Relaxed structures from a DFT study of interstitial B near the interface of amorphous HfO2 on amorphous InGaZn4O7

They can include metastable forms and reference structures, such as a clean host or a free molecule. Learned potentials proposed many of the starting structures, and made any amorphous part.

A periodic cell (BGa11Hf40In11O157Zn44, charge +3), relaxed in r2SCAN:
264
Lattice="11 0 0 0 11 0 0 0 26.5684" pbc="T T T"
O 4.412 8.674 0.143
O 0.062 7.233 0.621
O 2.878 6.588 0.652
O 6.636 8.834 0.811
In 1.49 2.471 0.853
Zn 1.97 8.287 0.909
O 9.544 9.463 0.92
Zn 7.263 6.929 0.994
Zn 10.924 10.868 0.993
Zn 6.088 1.776 1.239
O 6.042 5.465 1.346
B 5.243 8.956 1.339
O 1.686 10.05 1.343
O 1.311 4.463 1.417
O 5.123 10.462 1.508
In 7.768 10.357 1.701
Zn 4.344 6.252 1.936
O 10.829 1.59 2.03
Zn 9.982 7.943 2.25
Zn 3.287 10.849 2.155
O 7.784 1.299 2.412
O 2.639 1.732 2.435
O 4.936 8.085 2.424
O 5.489 3.022 2.565
O 8.833 4.064 2.714
Zn 6.86 4.329 2.715
Ga 9.264 2.303 2.815
O 8.182 7.165 2.782
Zn 1.491 5.205 3.137
In 3.785 3.097 3.641
O 3.466 5.576 3.553
O 0.061 6.5 3.604
Zn 1.016 1.827 3.693
Zn 6.393 7.938 3.666
O 7.158 9.787 3.741
O 10.29 9.152 3.955
O 3.934 10.643 4.027
In 9.018 5.672 4.138
Zn 5.77 0.089 4.322
O 1.803 3.548 4.336
O 10.016 1.881 4.536
O 2.284 8.263 4.508
O 7.043 4.915 4.63
Ga 0.466 7.913 4.736
Zn 10.273 10.96 4.759
Ga 3.511 6.839 4.918
O 5.046 2.056 5.037
Zn 8.454 8.957 4.973
O 1.296 0.252 5.104
Ga 2.77 9.966 5.186
O 5.238 7.46 5.354
Zn 6.372 3.353 5.471
O 8.306 7.192 5.696
Zn 1.085 4.635 5.848
O 10.09 4.954 5.851
Zn 9.613 3.056 6.129
Zn 6.59 6.103 6.221
O 9.017 10.41 6.183
O 2.484 6.022 6.298
O 6.075 10.809 6.333
Ga 1.24 1.341 6.645
O 0.182 7.893 6.553
Zn 4.727 1.266 6.745
O 7.805 2.42 6.727
Zn 5.384 8.971 6.746
Ga 7.724 0.51 6.949
O 0.562 3.014 6.893
O 5.386 4.554 6.896
O 3.345 9.368 6.877
O 2.906 1.031 7.36
In 9.524 6.568 7.356
Zn 10.419 9.559 7.495
Zn 3.744 5.192 7.638
O 0.075 0.399 7.702
Zn 1.969 7.626 7.661
O 7.686 5.501 7.974
O 6.337 8.248 8.282
In 6.624 3.627 8.425
O 5.256 2.002 8.48
Ga 2.704 10.438 8.466
O 7.692 0.249 8.747
Zn 0.678 3.877 8.718
O 10.78 5.589 8.723
O 9.436 8.378 8.741
O 1.359 9.174 8.758
O 2.639 4.118 8.926
O 3.454 6.893 8.856
Zn 3.362 2.331 9.23
Ga 0.268 0.95 9.46
Zn 4.664 8.322 9.459
In 6.782 6.43 9.625
O 4.216 10.217 9.581
Zn 5.757 0.545 9.653
O 2.08 0.782 9.813
O 10.709 2.624 9.82
In 7.736 9.331 9.791
O 5.353 4.896 10.002
Zn 8.291 1.353 10.433
O 7.395 3.127 10.402
In 10.968 8.973 10.4
O 10.108 10.908 10.38
In 3.299 5.513 10.502
Ga 10.344 5.924 10.464
O 6.112 8.015 10.826
O 8.486 6.126 10.864
O 4.127 2.08 11.041
O 0.62 7.116 11.029
O 6.939 10.98 11.1
Zn 5.607 3.361 11.374
O 8.978 8.873 11.496
In 3.338 10.988 11.534
Zn 8.46 4.275 11.639
O 10.458 4.57 11.728
Zn 10.793 2.645 11.785
O 1.584 9.798 11.895
O 3.747 6.937 12.048
O 2.313 4.591 12.108
Zn 2.101 7.969 12.182
O 9.098 1.63 12.295
Zn 9.393 10.655 12.253
Zn 2.78 2.66 12.411
Zn 8.332 7.391 12.547
Ga 5.2 7.974 12.565
O 4.731 9.755 12.561
Zn 6.383 10.806 12.949
O 1.041 1.825 12.97
Zn 0.566 5.464 13.102
O 5.152 4.026 13.16
O 6.571 7.043 13.397
O 3.727 0.95 13.453
O 8.191 4.127 13.557
Zn 3.495 5.1 13.649
Zn 1.036 10.886 13.696
O 6.55 1.634 13.778
O 1.395 7.139 13.767
Ga 8.28 2.297 13.869
O 9.572 6.673 13.878
O 10.207 9.993 13.871
Zn 6.492 5.106 13.961
Zn 10.749 8.147 14.334
O 7.165 9.601 14.279
O 2.965 3.207 14.415
O 10.931 4.279 14.645
Zn 4.076 10.272 14.597
Hf 4.818 2.243 14.686
O 4.521 8.225 14.703
O 2.175 9.741 14.865
Hf 1.137 2.702 14.984
O 9.319 1.545 15.188
Hf 9.28 5.274 15.345
O 3.103 5.774 15.434
Hf 2.574 7.734 15.408
Hf 8.741 10.346 15.37
Hf 6.509 7.863 15.516
O 0.979 0.876 15.619
O 7.26 5.914 15.603
O 4.754 0.695 16.017
O 5.109 3.786 16.04
O 8.466 8.361 16.112
O 8.188 3.778 16.229
O 0.64 7.947 16.158
O 7.521 0.481 16.535
O 10.248 10.013 16.618
O 1.823 3.326 16.815
Hf 1.309 10.289 16.868
O 5.366 6.577 17.007
O 5.873 9.11 17.013
Hf 3.377 4.645 17.107
O 9.796 6.037 17.14
Hf 8.717 2.08 17.217
O 2.893 8.79 17.177
Hf 6.579 4.734 17.355
Hf 10.085 8.053 17.457
Hf 5.831 0.076 17.656
O 1.942 0.695 18.107
O 10.232 3.523 18.081
Hf 4.457 7.943 18.17
O 10.139 1.041 18.295
O 7.233 2.894 18.331
O 2.944 6.237 18.31
Hf 0.9 2.308 18.501
O 4.868 4.286 18.499
O 0.318 9.404 18.65
O 7.658 5.868 18.762
O 8.732 8.683 18.924
O 7.478 0.31 18.999
O 4.71 9.891 18.968
O 5.066 1.509 19.21
O 2.293 3.804 19.227
Hf 9.55 5.117 19.173
O 0.261 6.857 19.337
Hf 9.338 10.626 19.562
O 5.568 7.393 19.829
Hf 1.836 5.698 20.044
Hf 4.155 3.234 20.071
Hf 7.617 7.621 20.209
Hf 7.175 2.008 20.287
O 8.608 3.659 20.402
Hf 1.026 8.778 20.378
O 0.601 2.001 20.515
O 2.71 7.577 20.637
O 2.368 10.303 20.622
Hf 4.324 10.982 20.554
O 10.922 4.682 20.744
O 8.943 1.142 20.853
O 8.969 6.408 20.92
O 5.863 3.436 21.107
O 10.843 10.355 21.06
O 3.302 1.679 21.195
O 3.535 5.02 21.202
O 8.333 9.538 21.313
O 6.146 0.521 21.411
Hf 9.991 2.751 21.544
Hf 4.644 7.386 21.666
Hf 1.544 0.739 21.84
O 4.721 9.434 21.863
O 6.713 7.924 22.104
O 10.899 8 22.103
Hf 10.194 5.887 22.424
O 1.357 5.972 22.35
Hf 6.65 9.989 22.582
O 7.788 2.531 22.715
O 5.645 5.913 22.748
O 1.658 3.253 22.935
Hf 9.875 9.903 22.867
O 10.777 1.15 22.965
Hf 6.473 4.087 22.953
Hf 2.875 4.681 23.113
O 1.509 9.759 23.065
O 10.231 3.943 23.201
O 8.215 5.496 23.402
O 3.513 7.392 23.392
Hf 1.478 7.742 23.485
O 4.556 3.516 23.627
O 8.223 10.87 23.616
O 2.31 1.014 23.797
O 8.789 8.289 23.833
Hf 7.081 7.075 24.071
O 5.642 0.693 24.229
O 6.015 8.926 24.427
Hf 0.424 2.517 24.483
Hf 7.698 1.559 24.589
O 10.954 6.75 24.555
Hf 3.95 1.958 24.825
O 10.71 9.709 24.824
Zn 9.023 4.205 24.891
O 2.467 5.698 24.877
O 7.072 3.611 24.979
Hf 1.747 10.502 25.032
O 9.449 2.133 25.134
O 5.584 6.192 25.342
O 2.118 8.473 25.345
Hf 3.89 7.182 25.44
O 2.284 2.993 25.558
O 10.847 4.17 25.722
Hf 9.799 8.106 25.661
O 3.601 0.077 25.777
Hf 5.505 10.319 25.818
O 8.209 6.896 25.901
O 0.708 0.958 26.036
Zn 5.789 4.384 26.275
Hf 1.032 5.608 26.345
O 7.087 0.508 26.43
O 4.963 2.602 26.412

A periodic cell (BGa11Hf40In11O157Zn44, charge +3), relaxed in HSE06:
264
Lattice="11 0 0 0 11 0 0 0 26.5684" pbc="T T T"
O 4.459 8.683 0.12
O 2.954 6.556 0.634
O 0.156 7.267 0.614
O 6.644 8.742 0.843
In 1.522 2.435 0.876
Zn 2.035 8.274 0.891
O 9.537 9.493 0.928
Zn 10.966 10.844 0.985
Zn 7.484 6.834 1.121
B 5.338 8.47 1.158
O 6.142 5.441 1.32
Zn 5.789 1.81 1.399
O 1.365 4.436 1.409
O 1.763 10.036 1.369
O 5.273 10.946 1.395
In 7.685 10.413 1.656
O 10.834 1.576 2.021
Zn 4.374 5.996 1.951
Zn 3.417 10.862 2.058
Zn 10.111 7.988 2.23
O 4.904 7.898 2.299
O 7.725 1.331 2.435
O 2.667 1.702 2.479
O 5.359 3.2 2.623
Zn 6.895 4.311 2.74
O 8.48 7.117 2.737
Ga 9.254 2.264 2.811
O 8.855 4.027 2.751
Zn 1.456 5.162 3.138
O 3.439 5.527 3.602
Zn 0.994 1.777 3.685
In 3.7 3.146 3.72
O 0.13 6.433 3.726
O 7.044 9.846 3.706
Zn 5.465 8.714 3.907
O 10.313 9.125 3.983
O 4.122 10.315 3.988
In 9.026 5.665 4.142
Zn 5.841 0.347 4.335
O 1.734 3.509 4.353
O 10.009 1.815 4.53
O 7.05 4.884 4.644
O 2.258 8.245 4.576
Ga 0.445 7.884 4.804
Zn 8.351 8.845 4.77
Zn 10.245 10.909 4.79
O 4.996 2.046 5.046
Ga 3.396 6.764 4.994
O 1.369 0.253 5.091
Ga 2.787 9.952 5.176
O 5.056 7.511 5.444
Zn 6.352 3.357 5.519
O 8.271 7.176 5.709
Zn 0.982 4.601 5.848
O 10.009 4.913 5.88
Zn 9.567 3.003 6.116
Zn 6.545 6.139 6.128
O 8.929 10.335 6.128
O 2.385 5.94 6.324
O 6.028 10.814 6.341
Ga 1.235 1.321 6.646
O 0.134 7.867 6.61
O 7.765 2.371 6.709
Zn 4.708 1.256 6.797
Ga 7.691 0.461 6.942
O 0.509 2.969 6.905
O 5.355 4.57 6.89
Zn 5.282 9.001 6.925
O 3.327 9.496 6.897
O 2.883 1.1 7.412
In 9.455 6.54 7.36
Zn 10.281 9.536 7.459
O 0.07 0.337 7.669
Zn 3.702 5.186 7.654
Zn 1.825 7.541 7.792
O 7.641 5.507 8.008
O 6.236 8.25 8.398
O 5.252 2.03 8.506
In 6.58 3.671 8.45
Ga 2.678 10.441 8.497
O 7.663 0.217 8.738
Zn 0.64 3.881 8.713
O 10.776 5.621 8.714
O 3.404 6.863 8.808
O 9.374 8.371 8.762
O 1.362 9.161 8.824
O 2.6 4.121 8.973
Zn 3.322 2.329 9.232
Ga 0.241 0.937 9.421
Zn 5.746 0.531 9.639
In 6.765 6.472 9.641
O 4.189 10.225 9.628
Zn 4.558 8.279 9.717
O 2.039 0.781 9.815
O 10.675 2.605 9.795
In 7.707 9.343 9.84
O 5.341 4.935 10.028
Zn 8.281 1.371 10.423
O 7.373 3.144 10.406
In 10.909 8.992 10.373
O 10.074 10.926 10.357
In 3.293 5.542 10.496
Ga 10.329 5.95 10.454
O 8.484 6.122 10.86
O 6.251 8.053 10.918
O 0.574 7.159 11.024
O 6.941 0.021 11.102
O 4.077 2.113 11.051
Zn 5.579 3.369 11.376
O 8.997 8.896 11.512
In 3.328 0.023 11.554
Zn 8.481 4.28 11.626
O 3.77 7.333 11.584
O 10.498 4.582 11.695
Zn 10.784 2.643 11.76
O 1.56 9.893 11.935
Zn 2.056 8.039 12.132
O 2.419 4.716 12.188
O 9.097 1.645 12.296
Zn 9.421 10.675 12.255
Zn 2.774 2.712 12.433
Zn 8.307 7.402 12.531
Ga 5.197 8.035 12.6
O 4.75 9.826 12.599
O 1.041 1.891 12.975
Zn 6.409 10.84 12.954
Zn 0.572 5.492 13.095
O 5.16 4.02 13.19
O 6.545 7.031 13.405
O 3.73 0.993 13.459
O 8.214 4.135 13.547
O 1.447 7.17 13.729
Zn 1.044 10.902 13.708
O 6.57 1.648 13.81
Zn 3.512 4.997 13.818
Ga 8.294 2.311 13.871
O 9.579 6.683 13.867
O 10.207 10.008 13.883
Zn 6.522 5.102 13.956
Zn 10.759 8.154 14.307
O 7.175 9.598 14.276
O 2.951 3.183 14.464
O 10.942 4.308 14.643
O 4.508 8.167 14.622
Zn 4.077 10.293 14.59
Hf 4.827 2.233 14.702
O 2.203 9.757 14.894
Hf 1.106 2.702 14.998
O 9.328 1.563 15.191
Hf 9.29 5.292 15.348
Hf 2.573 7.74 15.402
Hf 8.746 10.341 15.375
O 3.066 5.778 15.509
Hf 6.519 7.857 15.507
O 0.968 0.866 15.602
O 7.276 5.915 15.604
O 4.771 0.69 16.018
O 5.089 3.794 16.05
O 0.638 7.955 16.127
O 8.473 8.359 16.106
O 8.197 3.792 16.229
O 7.541 0.482 16.542
O 10.25 10.012 16.624
O 1.797 3.316 16.824
Hf 1.313 10.291 16.865
O 5.396 6.59 17.002
O 5.849 9.117 16.969
O 9.819 6.043 17.148
Hf 8.734 2.091 17.211
Hf 3.362 4.615 17.16
O 2.901 8.769 17.178
Hf 6.583 4.732 17.353
Hf 10.097 8.058 17.448
Hf 5.852 0.07 17.655
O 1.94 0.703 18.09
O 10.24 3.515 18.059
Hf 4.475 7.939 18.166
O 10.144 1.044 18.298
O 7.238 2.875 18.316
O 2.979 6.233 18.337
Hf 0.899 2.304 18.511
O 4.886 4.272 18.506
O 0.328 9.405 18.64
O 7.67 5.847 18.757
O 8.747 8.67 18.91
O 7.487 0.283 19.003
O 4.745 9.878 18.967
O 5.087 1.492 19.214
O 2.326 3.804 19.202
Hf 9.546 5.091 19.171
O 0.322 6.89 19.365
Hf 9.355 10.612 19.553
O 5.603 7.399 19.827
Hf 1.866 5.705 20.05
Hf 4.179 3.222 20.078
Hf 7.648 7.621 20.214
Hf 7.19 1.984 20.281
O 8.632 3.633 20.371
Hf 1.05 8.766 20.365
O 0.615 2.005 20.525
O 2.743 7.577 20.643
O 2.395 10.298 20.603
Hf 4.351 10.966 20.553
O 10.939 4.68 20.722
O 8.96 1.118 20.841
O 8.998 6.392 20.897
O 10.867 10.342 21.05
O 5.888 3.414 21.105
O 3.323 1.664 21.183
O 3.566 5.012 21.181
O 8.361 9.505 21.295
O 6.161 0.509 21.419
Hf 9.982 2.728 21.556
Hf 4.683 7.383 21.658
Hf 1.567 0.727 21.822
O 4.751 9.421 21.868
O 6.744 7.916 22.111
O 10.919 7.998 22.105
O 1.38 5.978 22.34
Hf 10.232 5.875 22.395
Hf 6.685 9.973 22.584
O 7.857 2.547 22.678
O 5.684 5.905 22.74
Hf 6.524 4.082 22.938
Hf 9.907 9.899 22.858
O 10.821 1.151 22.958
O 1.724 3.288 22.978
O 1.554 9.757 23.042
Hf 2.938 4.714 23.1
O 10.279 3.947 23.179
O 8.261 5.518 23.394
O 3.52 7.318 23.366
Hf 1.488 7.747 23.479
O 8.268 10.898 23.536
O 4.595 3.532 23.622
O 2.34 1.027 23.778
O 8.811 8.324 23.861
Hf 7.121 7.089 24.09
O 5.686 0.736 24.26
O 6.058 8.95 24.433
Hf 0.481 2.522 24.482
Hf 7.762 1.535 24.597
O 10.996 6.769 24.571
Hf 3.982 1.98 24.822
O 10.776 9.688 24.802
O 7.131 3.599 24.937
Zn 9.076 4.2 24.86
O 2.5 5.676 24.883
Hf 1.798 10.511 25.002
O 9.509 2.151 25.112
O 5.618 6.212 25.333
O 2.205 8.484 25.319
Hf 3.903 7.146 25.401
O 2.316 2.964 25.601
O 10.895 4.181 25.709
Hf 9.828 8.127 25.673
O 3.631 0.09 25.752
Hf 5.567 10.38 25.846
O 8.251 6.904 25.916
O 0.753 0.938 26.036
Zn 5.889 4.394 26.24
O 7.317 0.333 26.276
Hf 1.076 5.598 26.348
O 5.013 2.649 26.385

A periodic cell (BGa11Hf40In11O157Zn44, charge +3), relaxed in HSE06:
264
Lattice="11 0 0 0 11 0 0 0 26.5684" pbc="T T T"
O 4.454 8.666 0.04
O 2.936 6.547 0.627
O 0.145 7.216 0.586
O 6.634 8.791 0.83
In 1.545 2.411 0.869
Zn 2.04 8.264 0.875
O 9.573 9.453 0.908
Zn 10.972 10.83 0.997
Zn 7.344 6.916 1.105
Zn 6.11 1.736 1.215
B 5.232 8.936 1.26
O 1.383 4.409 1.403
O 6.084 5.43 1.358
O 1.712 9.99 1.429
O 5.116 10.437 1.448
In 7.773 10.29 1.697
O 10.876 1.567 2.029
Zn 4.397 6.215 1.956
Zn 10.125 7.908 2.218
Zn 3.325 10.804 2.173
O 4.799 8.098 2.315
O 7.828 1.227 2.395
O 2.691 1.677 2.467
O 5.524 2.916 2.62
O 8.838 3.991 2.748
Zn 6.868 4.277 2.728
O 8.454 7.105 2.701
Ga 9.292 2.245 2.807
Zn 1.508 5.167 3.12
In 3.789 3.124 3.624
O 3.496 5.54 3.575
Zn 1.03 1.792 3.701
O 0.144 6.44 3.679
O 7.039 9.864 3.754
Zn 5.445 8.744 3.948
O 10.294 9.115 3.979
In 9.007 5.658 4.111
O 4.104 10.375 4.079
O 1.815 3.512 4.321
Zn 5.837 0.376 4.38
O 10.037 1.813 4.531
O 7.027 4.887 4.622
O 2.262 8.243 4.588
Ga 0.444 7.88 4.787
Zn 8.351 8.85 4.801
Zn 10.252 10.901 4.789
Ga 3.412 6.759 4.985
O 1.355 0.241 5.108
O 4.992 2.079 5.08
Ga 2.77 9.943 5.231
Zn 6.365 3.367 5.54
O 5.061 7.515 5.467
O 8.277 7.162 5.703
Zn 1.012 4.585 5.814
O 10.029 4.913 5.838
Zn 9.578 3.009 6.104
Zn 6.547 6.141 6.125
O 8.935 10.341 6.14
O 2.399 5.934 6.31
O 6.021 10.826 6.379
O 0.145 7.87 6.6
Ga 1.232 1.315 6.658
O 7.779 2.375 6.711
Zn 4.702 1.281 6.815
O 0.527 2.975 6.89
O 5.37 4.583 6.908
Zn 5.281 9.005 6.943
O 3.3 9.438 6.942
Ga 7.698 0.467 6.956
In 9.472 6.532 7.347
O 2.881 1.065 7.417
Zn 10.291 9.534 7.465
O 0.063 0.344 7.684
Zn 3.704 5.189 7.651
Zn 1.876 7.592 7.753
O 7.655 5.508 8.014
O 6.246 8.26 8.411
O 5.249 2.042 8.525
In 6.584 3.68 8.467
Ga 2.675 10.44 8.525
Zn 0.645 3.877 8.706
O 10.757 5.6 8.715
O 7.669 0.228 8.753
O 3.414 6.867 8.808
O 9.375 8.37 8.763
O 1.35 9.167 8.836
O 2.605 4.122 8.973
Zn 3.323 2.333 9.254
Ga 0.242 0.934 9.436
Zn 5.747 0.536 9.65
In 6.775 6.476 9.642
O 4.191 10.225 9.645
Zn 4.564 8.279 9.73
O 2.043 0.789 9.831
O 10.684 2.606 9.8
In 7.707 9.346 9.846
O 5.348 4.941 10.04
Zn 8.282 1.37 10.435
O 7.374 3.144 10.418
In 10.896 8.979 10.373
O 10.078 10.923 10.372
In 3.294 5.546 10.494
Ga 10.326 5.939 10.454
O 8.484 6.12 10.87
O 6.253 8.05 10.928
O 0.569 7.151 11.029
O 6.939 0.02 11.111
O 4.081 2.114 11.069
Zn 5.58 3.374 11.386
O 8.993 8.894 11.519
In 3.331 0.022 11.57
Zn 8.481 4.279 11.637
O 3.768 7.335 11.589
O 10.497 4.578 11.703
Zn 10.784 2.641 11.764
O 1.563 9.893 11.946
Zn 2.051 8.037 12.133
O 2.423 4.718 12.19
O 9.099 1.643 12.306
Zn 9.425 10.672 12.264
Zn 2.773 2.715 12.439
Zn 8.305 7.398 12.535
Ga 5.196 8.031 12.606
O 4.752 9.822 12.613
O 1.042 1.888 12.981
Zn 6.412 10.836 12.963
Zn 0.573 5.489 13.096
O 5.16 4.017 13.202
O 6.543 7.026 13.413
O 3.728 0.988 13.473
O 8.214 4.13 13.558
O 1.444 7.167 13.732
Zn 1.045 10.896 13.715
O 6.57 1.644 13.819
Zn 3.511 4.996 13.825
Ga 8.295 2.306 13.882
O 9.575 6.678 13.874
O 10.207 10.003 13.892
Zn 6.523 5.099 13.963
Zn 10.755 8.147 14.312
O 7.177 9.591 14.284
O 2.951 3.182 14.469
O 10.944 4.304 14.648
O 4.506 8.159 14.629
Zn 4.077 10.287 14.601
Hf 4.827 2.231 14.709
O 2.202 9.752 14.902
Hf 1.106 2.696 15.001
O 9.331 1.559 15.2
Hf 9.289 5.283 15.351
Hf 2.57 7.735 15.404
Hf 8.746 10.334 15.384
O 3.064 5.773 15.519
Hf 6.521 7.851 15.511
O 0.966 0.862 15.611
O 7.276 5.909 15.611
O 4.769 0.687 16.026
O 5.09 3.79 16.062
O 0.634 7.948 16.131
O 8.472 8.353 16.114
O 8.196 3.784 16.236
O 7.537 0.48 16.542
O 10.246 10.005 16.636
O 1.797 3.311 16.828
Hf 1.31 10.282 16.87
O 5.396 6.582 17.006
O 5.848 9.112 16.971
Hf 8.733 2.083 17.22
Hf 3.36 4.613 17.172
O 9.813 6.033 17.153
O 2.896 8.759 17.182
Hf 6.582 4.726 17.356
Hf 10.096 8.046 17.458
Hf 5.85 0.065 17.658
O 1.942 0.69 18.096
O 10.239 3.508 18.074
Hf 4.474 7.932 18.165
O 10.147 1.036 18.303
O 7.24 2.88 18.326
O 2.978 6.228 18.351
Hf 0.902 2.294 18.509
O 4.887 4.271 18.516
O 0.33 9.387 18.646
O 7.672 5.85 18.771
O 8.744 8.664 18.92
O 7.494 0.289 18.999
O 4.742 9.873 18.967
O 5.086 1.488 19.212
O 2.325 3.797 19.203
Hf 9.556 5.09 19.182
O 0.303 6.859 19.358
Hf 9.354 10.607 19.561
O 5.589 7.385 19.824
Hf 4.178 3.216 20.083
Hf 1.856 5.69 20.061
Hf 7.639 7.588 20.2
Hf 7.191 1.986 20.281
O 8.628 3.631 20.393
Hf 1.048 8.76 20.375
O 0.618 1.993 20.522
O 2.394 10.289 20.613
Hf 4.349 10.962 20.552
O 10.937 4.662 20.735
O 2.726 7.561 20.667
O 8.957 1.12 20.85
O 8.996 6.381 20.915
O 5.885 3.406 21.116
O 10.866 10.337 21.054
O 3.321 1.657 21.184
O 3.552 4.984 21.197
O 8.368 9.513 21.304
O 6.166 0.503 21.405
Hf 9.998 2.725 21.552
Hf 4.679 7.375 21.664
Hf 1.564 0.721 21.829
O 4.757 9.416 21.86
O 6.747 7.9 22.09
O 10.929 7.981 22.097
O 1.375 5.947 22.341
Hf 10.219 5.867 22.424
Hf 6.697 9.961 22.554
O 7.824 2.522 22.713
O 5.681 5.896 22.73
Hf 9.908 9.875 22.864
O 10.808 1.132 22.964
O 1.686 3.241 22.961
Hf 6.499 4.074 22.956
O 1.538 9.738 23.042
Hf 2.901 4.667 23.105
O 10.258 3.925 23.194
O 8.243 5.482 23.408
O 3.535 7.341 23.379
Hf 1.501 7.718 23.473
O 4.577 3.514 23.633
O 8.253 10.849 23.601
O 2.341 1 23.777
O 8.831 8.268 23.828
Hf 7.122 7.069 24.084
O 5.67 0.713 24.229
O 6.083 8.935 24.39
Hf 0.452 2.497 24.491
O 10.981 6.727 24.536
Hf 7.732 1.537 24.576
Hf 3.973 1.952 24.828
O 10.753 9.675 24.807
Zn 9.052 4.178 24.884
O 2.482 5.667 24.863
O 7.102 3.582 24.969
Hf 1.781 10.482 24.991
O 9.48 2.113 25.131
O 5.617 6.17 25.32
O 2.159 8.457 25.319
Hf 3.915 7.134 25.42
O 2.302 2.96 25.58
O 3.626 0.066 25.744
O 10.872 4.151 25.719
Hf 9.832 8.08 25.659
Hf 5.535 10.315 25.775
O 8.221 6.917 25.917
O 0.756 0.917 26.038
Zn 5.835 4.378 26.268
Hf 1.08 5.562 26.342
O 7.114 0.476 26.416
O 4.983 2.6 26.417
